DFT results

tetragonal CuHg₂GaS₄ [I4̄, tetragonal] by r2SCAN+rVV10 → D_calc 6.35 g cm⁻³, formation energy ΔEcp relative to the most competing phases 20 meV per atom, atomisation energy per atom 3.08 eV/atom
orthorhombic PbCu₃O₆ [Cmmm, orthorhombic] by DFT-r2SCAN → D_calc 7.56 g cm⁻³, formation energy ΔEcp relative to the most competing phases 31 meV per atom, atomisation energy per atom 3.88 eV/atom, DOS at the Fermi level 0.23 per eV per atom
Ba2SiTe4 [P21/m] by r2SCAN+rVV10 → D_calc 5.20 g cm⁻³, formation energy ΔEcp relative to the most competing phases 3 meV per atom, atomisation energy per atom 4.04 eV/atom; vs lab value: density = 5.22 g/cm³ (monoclinic)
monoclinic La₂MgRu₂ [C2/c, monoclinic] by DFT-r2SCAN → D_calc 7.19 g cm⁻³, formation energy ΔEcp relative to the most competing phases 27 meV per atom, atomisation energy per atom 4.65 eV/atom, DOS at the Fermi level 0.24 per eV per atom
Pt8Si2P [C2/m] by DFT-r2SCAN → D_calc 16.64 g cm⁻³, formation energy ΔEcp relative to the most competing phases 113 meV per atom, atomisation energy per atom 5.75 eV/atom, DOS at the Fermi level 0.40 per eV per atom
tetragonal In₃₁MoO₃₂ [I4mm, tetragonal] by DFT-r2SCAN → D_calc 5.95 g cm⁻³, formation energy ΔEcp relative to the most competing phases 31 meV per atom, atomisation energy per atom 4.19 eV/atom
orthorhombic SrCaCdP₂ [Cmc2₁, orthorhombic], spin-paired calculation by DFT-r2SCAN → D_calc 3.93 g cm⁻³, atomisation energy per atom 3.42 eV/atom
cubic BaSr₇Sn₈F₄₈ [Fm3̄m, cubic] by r2SCAN0 → D_calc 3.22 g cm⁻³, formation energy ΔEcp relative to the most competing phases 16 meV per atom
trigonal Zr₃C₂H [P3̄m1, trigonal] by DFT-r2SCAN → D_calc 6.37 g cm⁻³, formation energy ΔEcp relative to the most competing phases 79 meV per atom, atomisation energy per atom 6.61 eV/atom, DOS at the Fermi level 0.38 per eV per atom
cubic LiAgGa₂ [F4̄3m, cubic] by r2SCAN+rVV10 → D_calc 6.69 g cm⁻³, formation energy ΔEcp relative to the most competing phases 85 meV per atom, atomisation energy per atom 2.84 eV/atom, DOS at the Fermi level 0.22 per eV per atom
Ca7SnSi8Te8O48 [P312] by r2SCANh → D_calc 4.69 g cm⁻³, formation energy ΔEcp relative to the most competing phases 54 meV per atom
hexagonal Sc₇VB₁₆ [P6/mmm, hexagonal] by DFT-r2SCAN → D_calc 3.84 g cm⁻³, formation energy ΔEcp relative to the most competing phases 8 meV per atom, atomisation energy per atom 6.37 eV/atom, DOS at the Fermi level 0.26 per eV per atom
Ba2Pd12Bi7 [P-3] by r2SCAN+rVV10 → D_calc 10.92 g cm⁻³, formation energy ΔEcp relative to the most competing phases 40 meV per atom, atomisation energy per atom 4.04 eV/atom, DOS at the Fermi level 0.50 per eV per atom
monoclinic VMoO₂ [Pc, monoclinic] by r2SCAN+U+rVV10 → D_calc 5.96 g cm⁻³, formation energy ΔEcp relative to the most competing phases 237 meV per atom
CsErZnTe3 [Cmcm] by r2SCAN+rVV10 → D_calc 5.88 g cm⁻³, formation energy ΔEcp relative to the most competing phases -25 meV per atom; vs lab value: density = 5.916 g/cm³ (orthorhombic, 153 K, calculated from X-ray cell)
orthorhombic NaSrTa₂O₆ [Cmmm, orthorhombic] by DFT-r2SCAN → D_calc 7.49 g cm⁻³, formation energy ΔEcp relative to the most competing phases 12 meV per atom, atomisation energy per atom 6.62 eV/atom, DOS at the Fermi level 0.18 per eV per atom
ScCrTeO6 [P-31c] by DFT-r2SCAN → D_calc 5.30 g cm⁻³, formation energy ΔEcp relative to the most competing phases 20 meV per atom, atomisation energy per atom 5.25 eV/atom
tetragonal MgHgZn₂Se₄ [I4̄2m, tetragonal] by r2SCAN+rVV10 → D_calc 5.62 g cm⁻³, formation energy ΔEcp relative to the most competing phases 29 meV per atom, atomisation energy per atom 2.91 eV/atom
tetragonal CeAuGa₃ [I4mm, tetragonal] by r2SCAN+rVV10 → D_calc 9.13 g cm⁻³, formation energy ΔEcp relative to the most competing phases -21 meV per atom, atomisation energy per atom 4.11 eV/atom, DOS at the Fermi level 0.33 per eV per atom
hexagonal Li₂CuAs [P6₃/mmc, hexagonal] by optB86b-vdW → D_calc 4.27 g cm⁻³, formation energy ΔEcp relative to the most competing phases -10 meV per atom, DOS at the Fermi level 0.08 per eV per atom
BiIn2O5 [C2/c] by DFT-r2SCAN → D_calc 7.62 g cm⁻³, formation energy ΔEcp relative to the most competing phases 107 meV per atom, atomisation energy per atom 4.13 eV/atom, DOS at the Fermi level 0.31 per eV per atom
orthorhombic TiSnO₄ [Cmmm, orthorhombic] by r2SCAN+rVV10 → D_calc 5.70 g cm⁻³, formation energy ΔEcp relative to the most competing phases 23 meV per atom, atomisation energy per atom 5.91 eV/atom
hexagonal Sc₂GaTe [P6₃/mmc, hexagonal] by DFT-r2SCAN → D_calc 5.13 g cm⁻³, formation energy ΔEcp relative to the most competing phases 97 meV per atom, atomisation energy per atom 4.22 eV/atom, DOS at the Fermi level 0.46 per eV per atom
Pr2Al2Ge [Cmcm] by DFT-r2SCAN → D_calc 5.47 g cm⁻³, formation energy ΔEcp relative to the most competing phases 1 meV per atom, DOS at the Fermi level 0.38 per eV per atom
orthorhombic WCrB [Pnma, orthorhombic] by DFT-r2SCAN → D_calc 12.79 g cm⁻³, formation energy ΔEcp relative to the most competing phases 17 meV per atom, atomisation energy per atom 6.17 eV/atom, DOS at the Fermi level 0.59 per eV per atom
orthorhombic Cs₂LiVO₄ [Cmc2₁, orthorhombic] by DFT-r2SCAN → D_calc 4.25 g cm⁻³, formation energy ΔEcp relative to the most competing phases -28 meV per atom, atomisation energy per atom 4.82 eV/atom
trigonal Y₄ZrSi₃ [P3̄1m, trigonal] by DFT-r2SCAN → D_calc 4.70 g cm⁻³, formation energy ΔEcp relative to the most competing phases 38 meV per atom, atomisation energy per atom 5.29 eV/atom, DOS at the Fermi level 0.52 per eV per atom
tetragonal Nb₇InGa₂₄ [P4/mmm, tetragonal] by DFT-r2SCAN → D_calc 7.86 g cm⁻³, formation energy ΔEcp relative to the most competing phases 88 meV per atom, atomisation energy per atom 3.83 eV/atom, DOS at the Fermi level 0.27 per eV per atom
orthorhombic Sc₃Co [Cmcm, orthorhombic], spin-paired calculation by DFT-r2SCAN → D_calc 3.97 g cm⁻³, atomisation energy per atom 4.31 eV/atom, DOS at the Fermi level 1.421 per eV per atom
cubic Ag₃(NO₃)Se [P2₁3, cubic] by r2SCAN+rVV10 → D_calc 6.05 g cm⁻³, formation energy ΔEcp relative to the most competing phases 200 meV per atom, atomisation energy per atom 3.44 eV/atom
monoclinic CaLa₈Ir₄ [C2/m, monoclinic] by DFT-r2SCAN → D_calc 6.97 g cm⁻³, formation energy ΔEcp relative to the most competing phases 8 meV per atom, atomisation energy per atom 5.39 eV/atom, DOS at the Fermi level 0.78 per eV per atom
CuCrF6 [R-3] by r2SCAN+U → D_calc 4.31 g cm⁻³, formation energy ΔEcp relative to the most competing phases -18 meV per atom